Computed values

crystal, system, functional, remark, result
clean Si(001)-2×1, "reaction SiH2Br2(g) → SiH2Br* + Br* (dissociative adsorption; the two halves go to the two atoms of one dimer) at whichever two nearby dimer atoms give the lowest path (bare Si and bare Si), 2.36 nm² cell", r²SCAN+rVV10, -, "difference in zero-point energy between the transition state and the adsorbed state -0.01 eV; zero-point vibrational contribution to the energy of the activated complex, relative to the separated reactants 0.00 eV; ZPE contribution to the adsorption energy of the precursor state before reaction 0.01 eV; zero-point correction to ΔE_rxn, from the separated reactants to the product 0.02 eV"
OH-terminated α-cristobalite SiO₂(101) (4.9 single silanols/nm²), "etch step (*O)3Si(OH) + HF(g) + HF(g) → (*O)3SiF + HF(g) + H2O(g) (HF replacing OH, with a second HF as the proton's relay), 1.63 nm² surface cell", r²SCAN+rVV10, -, ZPVE correction to the activation barrier from the adsorbed state -0.03 eV; zero-point contribution to the energy of the transition state above the separated reactants 0.15 eV; ZPE correction to the coadsorption energy of the two reactant molecules before reaction 0.17 eV; ZPVE correction to ΔE_rxn (separated products relative to separated reactants) 0.01 eV
"otherwise H-covered Si(001)-2×1, with its top three layers of Ge", "reaction Cl* + H* → HCl(g) (recombinative desorption; both atoms leave one Ge atom) with both atoms from the first of two neighbouring top atoms that aren't dimerised (GeH-Cl and GeH-H), 2.36 nm² surface cell", r²SCAN+rVV10, -, "ZPVE correction to the activation barrier -0.10 eV; ZPE contribution to the reaction energy, taken to the separated products -0.06 eV"
clean Si(001)-(2×1) under +1.5% biaxial strain, "reaction Al (adatom) + Si (top layer) → Al (top layer) + Si (adatom) (an adatom's exchange into the top layer), 2.44 nm² surface cell", r²SCAN+rVV10, a bare dimer is flat rather than buckled in some state; its electronic state is in doubt; on this stretched face a flat dimer may be lower, ZPVE correction to the activation barrier -0.01 eV
Ge(111):H (1 H per top Ge), "etch step (*Ge)3GeH + HF(g) + H2O(g) → (*Ge)2GeHF + *GeH + H2O(g) (HF breaking the Ge-Ge back bond, with H2O as the proton's relay), 1.25 nm² surface cell", r²SCAN+rVV10, -, "change in zero-point energy from the adsorbed reactant to the transition state -0.15 eV; zero-point energy difference, transition state minus isolated reactants 0.00 eV; ZPE correction to the coadsorption energy of both molecules before reaction 0.15 eV; ΔE_ZPE (separated reactants → separated products) 0.01 eV"
"hydroxylated monoclinic ZrO2(-111), with 2.3 terminal OH, 2.3 bridging OH and 2.3 H2O per nm²", "reaction O-H* + Hf(NEtMe)4 → O-Hf(NEtMe)3* + HNEtMe (first ligand exchange), 1.33 nm² surface cell", r²SCAN+rVV10, the saddle covers only a later part of the step, "ΔE_ZPE for the forward barrier, measured from the beginning of the path -0.01 eV; zero-point vibrational contribution to the energy of the activated complex, relative to the separated reactants 0.02 eV"
"pristine NiSi(010) (Pnma, b < a, c)", "etch step NF3(g) → F (on 1 Si) + NF2 (on 1 Si) (NF3 breaking its N-F bond), 1.13 nm² surface cell", r²SCAN+rVV10, "the surface is metastable, as it has a lower form", ZPVE correction to the activation barrier from the adsorbed state -0.04 eV; zero-point contribution to the energy of the transition state above the separated reactants -0.03 eV; zero-point energy contribution to the adsorption energy prior to reaction 0.01 eV; change in zero-point energy from the separated reactants to the product -0.01 eV
"GaN(0001), with three Cl for every four top Ga atoms", "etch step *GaCl2 + *N + HF(g) + HF(g) → *GaCl2-F + *N-H + HF(g) (HF splitting its H-F bond over GaCl2 and N, with a second HF as the proton's relay), 1.05 nm² cell", r²SCAN+rVV10, other bonds change too; the polar slab has an unscreened field; the saddle covers only a later part of the step, ZPVE correction to the activation barrier from the adsorbed state -0.04 eV; zero-point contribution to the energy of the transition state above the separated reactants 0.04 eV
β-Si3N4(0001) with 6.0 NH2 and 6.0 NH per nm², "reaction Hf-N-H* + AlCl3 → Hf-N-AlCl2* + HCl (next cycle's ligand exchange; following N-H* + HfCl4 → N-HfCl3* + HCl and then N-HfCl3* + NH3 → N-HfCl2(NH2)* + HCl and then N-HfCl2(NH2)* + NH3 → N-HfCl(NH2)2* + HCl and then N-HfCl(NH2)2* + NH3 → N-Hf(NH2)3* + HCl; the grafted Hf is bonded to one N and two NH2 of the surface), 1.50 nm² cell", r²SCAN+rVV10, the saddle may be that of another motion, "difference in zero-point energy between the transition state and the adsorbed state -0.08 eV; zero-point vibrational contribution to the energy of the activated complex, relative to the separated reactants -0.05 eV"
otherwise H-covered 4H-SiC(000-1), "reaction N2(g) → N2* (addition to dangling bonds; one N atom bonds to each site) at two neighbouring top atoms (bare C and bare C), 0.98 nm² cell", r²SCAN+rVV10, its electronic state is in doubt, "difference in zero-point energy between the transition state and the adsorbed state 0.00 eV; zero-point vibrational contribution to the energy of the activated complex, relative to the separated reactants 0.01 eV"
amorphous Al2O3 with 7.2 OH per nm², "reaction O-H* + HfCl4 → O-HfCl3* + HCl (first ligand exchange), 1.11 nm² cell", r²SCAN+rVV10, one patch of a glass that a learned potential made; other bonds change too; the saddle may be that of another motion, "difference in zero-point energy between the transition state and the adsorbed state -0.14 eV; zero-point vibrational contribution to the energy of the activated complex, relative to the separated reactants -0.12 eV"
"hydroxylated monoclinic-phase HfO₂ (1̄11), OH site density 2.3 per nm² terminal plus 2.3 per nm² bridging", "reaction O-H* + Sn(NMe2)4 → O-Sn(NMe2)3* + HNMe2 (first ligand exchange), 1.31 nm² surface cell", r²SCAN+rVV10, -, "difference in zero-point energy between the transition state and the adsorbed state -0.08 eV; zero-point vibrational contribution to the energy of the activated complex, relative to the separated reactants -0.05 eV; ZPE contribution to the adsorption energy of the precursor state before reaction 0.04 eV; ZPE(separated products) − ZPE(separated reactants) 0.01 eV"